## RbK2(TeO3)F [Cm], wavelength: 1064
crystal optics for second-harmonic generation (r2SCAN's bands, shifted to HSE06's gap) results
birefringence Δn at 1064 nm: 0.042
shortest wavelength generated by phase-matched frequency doubling: 370 nm

## TlVO2(SeO3) [Pna21], wavelength: 1064
crystal optics for second-harmonic generation (r2SCAN's bands, shifted to HSE06's gap) results
birefringence Δn at 1064 nm: 0.064
shortest wavelength generated by phase-matched frequency doubling: 604 nm

## NaAsTe2 [R-3m]
an independent-particle absorption spectrum (r2SCAN+rVV10, shifted to G0W0's gap) results
remark: on G0W0's gap
birefringence Δn at 1064 nm: 1.261
index of refraction at 1064 nm: 4.74

## Sr2H2(BH4)I [R3m], wavelength: 1064
crystal optics for second-harmonic generation (r2SCAN's bands, shifted to HSE06's gap) results
birefringence Δn at 1064 nm: 0.049
shortest wavelength generated by phase-matched frequency doubling: 484 nm

## orthorhombic SnSe [Pnma]
an independent-particle absorption spectrum (r2SCAN, shifted to G0W0's gap) results
birefringence Δn at 1064 nm: 0.694
index of refraction at 1064 nm: 4.71
calculated energy of the absorption threshold above the fundamental gap: 0.19 eV
expt.: refractive index 3.9 (orthorhombic distorted rock salt, 300 K)

## LaGaWO6 [P312], wavelength: 1064
crystal optics for second-harmonic generation (r2SCAN's bands, shifted to HSE06's gap) results
birefringence Δn at 1064 nm: 0.103
shortest wavelength generated by phase-matched frequency doubling: 394 nm

## Rb2KSiHS3 [Cm], wavelength: 1064
crystal optics for second-harmonic generation (r2SCAN's bands, shifted to HSE06's gap) results
birefringence Δn at 1064 nm: 0.083
shortest wavelength generated by phase-matched frequency doubling: 376 nm

## KSrSbO3 [R3m], wavelength: 1064
crystal optics for second-harmonic generation (r2SCAN+rVV10's bands, shifted to HSE06's gap) results
birefringence Δn at 1064 nm: 0.008

## CsKCdSiS4 [I-4], wavelength: 1064
crystal optics for second-harmonic generation (r2SCAN's bands, shifted to HSE06's gap) results
birefringence Δn at 1064 nm: 0.063
shortest wavelength generated by phase-matched frequency doubling: 557 nm

## LiGaSi2N4 [Pmn21], wavelength: 1064
crystal optics for second-harmonic generation (r2SCAN+rVV10's bands, shifted to HSE06's gap) results
birefringence Δn at 1064 nm: 0.031
shortest wavelength generated by phase-matched frequency doubling: 559 nm

## RbBrO3 [R3m], wavelength: 1064
crystal optics for second-harmonic generation (r2SCAN's bands, shifted to HSE06's gap) results
birefringence Δn at 1064 nm: 0.116
shortest wavelength generated by phase-matched frequency doubling: 238 nm

## tetragonal PbTiO3, wavelength: 1064
crystal optics for second-harmonic generation (r2SCAN's bands, shifted to HSE06's gap) results
birefringence Δn at 1064 nm: 0.058
shortest wavelength generated by phase-matched frequency doubling: 632 nm